First-principles data

| formula | space group | case | method | result |
|---|---|---|---|---|
| Pd$_3$C$_2$O$_2$ | P$\bar{3}$1m | wavelength: 775, thickness: 10 | r²SCAN+rVV10 | b* 8; metric chroma (C*) 8; planar-surface α$_s$ 57 %; visible light transmittance of a film 10 nm thick 52 %; hyperbolic bandwidth 0.73 eV; polarization contrast in reflectance at 775 nm 23 points |
| MgZr$_2$CF$_4$ | P$\bar{3}$m1 | wavelength: 1550, thickness: 10 | DFT (PBEsol) | b* 39; metric chroma (C*) 40; planar-surface α$_s$ 48 %; visible light transmittance of a film 10 nm thick 87 %; hyperbolic bandwidth 1.96 eV; polarization contrast in reflectance at 1550 nm 72 points |
| Ba$_3$N$_4$ | C2 | wavelength: 633, thickness: 10 | DFT (r2SCAN) | b* 17; metric chroma (C*) 17; planar-surface α$_s$ 48 %; visible light transmittance of a film 10 nm thick 71 %; hyperbolic bandwidth 1.37 eV; polarization contrast in reflectance at 633 nm 45 points |
| rhombohedral perovskite LaCuO$_3$ | - | wavelength: 633, thickness: 10 | DFT (PBEsol) | b* 15; metric chroma (C*) 15; planar-surface α$_s$ 52 %; visible light transmittance of a film 10 nm thick 61 %; hyperbolic bandwidth 0.00 eV; polarization contrast in reflectance at 633 nm 2 points |
| LiZnGa | Imm2 | wavelength: 300, thickness: 10 | DFT (PBEsol) | b* 1; metric chroma (C*) 1; planar-surface α$_s$ 27 %; visible light transmittance of a film 10 nm thick 16 %; hyperbolic bandwidth 0.00 eV; polarization contrast in reflectance at 300 nm 10 points |
| CaCuSb$_2$ | P4/nmm | wavelength: 633, thickness: 10 | DFT (PBEsol) | b* 0.00; metric chroma (C*) 24; planar-surface α$_s$ 36 %; visible light transmittance of a film 10 nm thick 59 %; hyperbolic bandwidth 0.00 eV; polarization contrast in reflectance at 633 nm 36 points |
| ThSbTe | Immm | wavelength: 633, thickness: 10 | DFT (PBE) | b* -2; metric chroma (C*) 4; planar-surface α$_s$ 55 %; daylight transmission through a film of thickness 10 nm 26 %; hyperbolic bandwidth 0.90 eV |
| Ca2Pb | P63/mmc | wavelength: 300, thickness: 10 | DFT (r2SCAN) | b* 6; metric chroma (C*) 8; planar-surface α$_s$ 50 %; visible light transmittance of a film 10 nm thick 14 %; hyperbolic bandwidth 0.00 eV; polarization contrast in reflectance at 300 nm 6 points |
| Li$_2$Hg$_2$Al | I4mm | wavelength: 350, thickness: 10 | DFT (PBEsol) | b* 1; metric chroma (C*) 2; planar-surface α$_s$ 18 %; visible light transmittance of a film 10 nm thick 18 %; hyperbolic bandwidth 0.00 eV; polarization contrast in reflectance at 350 nm 7 points |
| CsNb$_9$Se$_{18}$ | P$\bar{3}$m1 | wavelength: 555, thickness: 200 | DFT (r2SCAN) | b* 17; metric chroma (C*) 18; planar-surface α$_s$ 68 %; visible light transmittance of a film 200 nm thick 0.0 %; hyperbolic bandwidth 0.00 eV; polarization contrast in reflectance at 555 nm 15 points |
| B2 ScPt | - | wavelength: 633, thickness: 10 | DFT (PBE) | b* 39; metric chroma (C*) 40; planar-surface α$_s$ 38 %; daylight transmission through a film of thickness 10 nm 61 %; hyperbolic bandwidth 0.00 eV |
| LiSrBiTe | I4/mmm | wavelength: 633, thickness: 10 | DFT (PBE) | b* -7; metric chroma (C*) 18; planar-surface α$_s$ 50 %; visible light transmittance of a film 10 nm thick 73 %; hyperbolic bandwidth 1.60 eV; polarization contrast in reflectance at 633 nm 11 points |
| NaAlSi3 | I4mm | wavelength: 300, thickness: 10 | DFT (PBEsol) | b* -3; metric chroma (C*) 9; planar-surface α$_s$ 38 %; visible light transmittance of a film 10 nm thick 41 %; hyperbolic bandwidth 0.63 eV; polarization contrast in reflectance at 300 nm 13 points |